Within HSEsol, Cs2TeCl4Br2 (space group I4/mmm) is found to have an average electron effective mass of 0.61 m_e. niobium pentoxide (space group Pbam, no. 55) was studied in r²SCAN (remark: doubtful), where its average electron effective mass equals 0.77 m_e. Experiment gives Nb2O5 (phase not stated) an electron mass of 3 m_e (density-of-states). KHgTlTe (space group F-43m, no. 216) was studied in r²SCAN, where its average electron effective mass equals 0.34 m_e. Within PBEsol, ZnCd4Se5 (space group I-4, no. 82) is found to have an average electron effective mass of 0.06 m_e. Within PBEsol+D3(BJ), Al2BP2As (space group P3m1, no. 156) is found to have an average electron effective mass of 0.34 m_e. Within LDA, Cs2TlCl5 (space group I4mm, no. 107) is found to have an average electron effective mass of 0.73 m_e. Na2AlScTeSe3 (space group C2/m, no. 12) was studied in r²SCAN, where its average electron effective mass equals 0.40 m_e. Within mBEEF, Cs4SnPb3Br12 (space group I4/m) is found to have an average electron effective mass of 0.24 m_e.